formula & case & functional & remark & relaxation of the metal-layer spacing d_7,8 compared with the bulk crystal (first layer on the positive side of the polarization) [%] \\
\hline
a free-standing (111) film of 8 cation layers cut from polar orthorhombic (Pca21) HfO2 & polar axis c, in-plane lattice relaxed, with areas as cut, bare & r2SCAN+rVV10 & this method missed its lab check & 0.8 \\
a free-standing (101) film of 8 cation layers cut from polar orthorhombic (Pca21) ZrO2 & polar axis c, with 3 H2O taken up on each face and 1 × (H⁺ taken off on the positive face and H⁺ added on the negative face) per 37 Å² cell & r2SCAN+rVV10 & not checked against measurements & -1.7 \\
polar o-phase (Pca21) Hf₀.₅Zr₀.₅O₂ (011) film with 8 layers of metal ions and vacuum on both sides & polar axis c, Hf and Zr in alternate planes, with 2 × (O replaced by 2 F) on each face per 37 Å² cell & r2SCAN+rVV10 & not checked against measurements & -0.7 \\